Calculated properties

At the RPBE on r²SCAN geometries level, interstitial Co in Pd2Si (P-62m) (remark: not checked against measurements) shows a heat of solution of Co from bulk cobalt of 0.98 eV.
At the optB86b-vdW on r²SCAN geometries level, Rh on Ti's site in TiSi (Pnma) (remark: not checked against measurements) shows a dissolution energy of Rh with elemental bulk Rh and Ti as reference states of 1.38 eV.
At the RPBE on r²SCAN geometries level, the point defect Sn_Si in titanium disilicide (Cmcm) (the lowest of the inequivalent sites) (remark: not checked against measurements) shows a dissolution energy of Sn with elemental bulk Sn and Si as reference states of 1.34 eV.
According to HSE06 on r²SCAN geometries, an extra Ni atom in amorphous Al3O3N (charge +1, Fermi level at mid-gap, mean over cells' lowest sites) (remark: not checked against measurements; a learned potential made the glass; the glass settled further in some cells) has a solution energy relative to a free Ni atom of -2.46 eV.
According to RPBE on r²SCAN geometries, the point defect Mg_i in Nb4N3 (I4/mmm) (remark: not checked against measurements) has a heat of solution of Mg from bulk magnesium of 6.63 eV.
At the r2SCAN level, the point defect Sc_Zr in zirconium disilicide (Cmcm) (remark: not checked against measurements) shows a dissolution energy of Sc with elemental bulk Sc and Zr as reference states of 0.13 eV.
According to HSE06 on r²SCAN geometries, interstitially incorporated In in amorphous Ta3N5 (charge +3, Fermi level at mid-gap, mean over cells' lowest sites) (remark: not checked against measurements; a learned potential made the glass) has a solution energy relative to a free In atom of -3.88 eV.
According to PBEsol on r²SCAN geometries, the point defect Ca_Nb in niobium disilicide (P6222) (remark: not checked against measurements) has a dissolution energy of Ca with elemental bulk Ca and Nb as reference states of 2.98 eV.